First-principles data

RbK2Au3P2 [No. 166] by r2SCAN+rVV10 → energy separation between the two highest valence bands 0.00 eV
MgCd2WO6 [No. 14] by r2SCAN meta-GGA → energy separation between the two highest valence bands 0.01 eV
RaAuO2 [No. 12] by r2SCAN meta-GGA → energy separation between the two highest valence bands 0.22 eV
Li2AgPS4 [No. 31] by r2SCAN meta-GGA → energy separation between the two highest valence bands 0.00 eV
SiSF2 [No. 52] by r2SCAN+rVV10 → energy separation between the two highest valence bands 0.00 eV
YAl3N4 [No. 8] by r2SCAN meta-GGA → energy separation between the two highest valence bands 0.23 eV
C17H14N2O4 [P-1] by r2SCAN+rVV10 → energy separation between the two highest valence bands 0.06 eV
Ba2SrGa2As4 [No. 12] by r2SCAN+rVV10 → energy separation between the two highest valence bands 0.45 eV
SrMg3TiN4 [No. 88] by r2SCAN meta-GGA → energy separation between the two highest valence bands 0.00 eV
BaBeH4 [No. 137] by r2SCAN meta-GGA → energy separation between the two highest valence bands 0.00 eV
RbAgPdCl6 [No. 149] by r2SCAN+rVV10 → energy separation between the two highest valence bands 0.00 eV
RbSrSbCl6 [No. 149] by r2SCAN+rVV10 → energy separation between the two highest valence bands 1.22 eV
HoTm2YN4 [No. 10] by r2SCAN meta-GGA → energy separation between the two highest valence bands 0.00 eV
Hg3SiTe2F6 [No. 12] by r2SCAN+rVV10 → energy separation between the two highest valence bands 0.34 eV
LiPa2TaO8 [No. 65] by r2SCAN meta-GGA → energy separation between the two highest valence bands 0.27 eV
elpasolite Cs2KInF6 [Fm-3m] by r2SCAN meta-GGA → energy separation between the two highest valence bands 0.00 eV
tetragonal BaCu2S2 by r2SCAN meta-GGA → energy separation between the two highest valence bands 0.00 eV
Li2YBiTe4 [No. 10] by r2SCAN+rVV10 → energy separation between the two highest valence bands 0.45 eV
KNaCd3O4 [No. 8] by r2SCAN meta-GGA → energy separation between the two highest valence bands 0.10 eV
L21 Fe2ZrSi by r2SCAN meta-GGA → energy separation between the two highest valence bands 0.00 eV
KBa2Ga2F11 [No. 139] by r2SCAN meta-GGA → energy separation between the two highest valence bands 0.00 eV
Ag5PS4Cl2 [No. 38] by r2SCAN meta-GGA → energy separation between the two highest valence bands 0.05 eV
Ac2ONF [No. 156] by r2SCAN meta-GGA → energy separation between the two highest valence bands 0.61 eV
BaLaAlSe4 [No. 11] by r2SCAN+rVV10 → energy separation between the two highest valence bands 0.28 eV